We ran HSE12s+SOC on the L21 Ni2CuSb (110) surface (8.3 Å thick film) and found that its electron work function is 4.7 eV. We ran HISS on the CrPd4 (110) surface in I4/m, tetragonal (4.3 Å thick film) (remark: not the ground state; doubtful) and found that its electron work function is 4.5 eV. We ran PBEsol on a (010) slab of GdSi (gadolinium monosilicide) (thickness ≈ 8 Å, Ti substituted for the outermost Gd) and found that its electron work function is 4.5 eV. We ran LDA on the CoNi2Cu (110) surface in P4/mmm, tetragonal (3.5 Å thick film) and found that its electron work function is 4.9 eV. We ran optB88-vdW on the Mg4IrRh3 (10-10) surface in R-3m, rhombohedral (5.0 Å thick film) and found that its electron work function is 3.9 eV. We ran PBEsol on the (010) surface of LaCoAl in C2/m (8.9 Å film) and found that its electron work function is 3.5 eV. When the (11-20) surface of VHfNbC3 in P3m1 (6.2 Å film) is calculated with r2SCAN+rVV10+SOC, the electron work function is 3.8 eV. When the ScHfAg4 (101) surface in P4/mmm, tetragonal (13.0 Å thick film) is calculated with PBEsol, the electron work function is 4.5 eV.